formula, space group, theory, remark, hole mass (harmonic mean over directions) [m_e]
Sr2NiSeO6, I4/m, DFT (r2SCAN), not the ground state; doubtful, 3.187
sodium indate, "I-42d, no. 122", r2SCAN+rVV10, -, 0.972
neon, "Fm-3m, no. 225", TASK, doubtful, 7.037
Ga4BP5, "R3m, no. 160", AK13, -, 0.283